Nb adatom on a free-standing 1T-ZrS2 monolayer containing a single top-layer S vacancy, adsorption geometry, approach from the underside
functional: r2SCAN+rVV10
remark: the spin state depends on the k-mesh
μ_Nb (Hirshfeld): 0.15 μ_B
net spin moment: 1 μ_B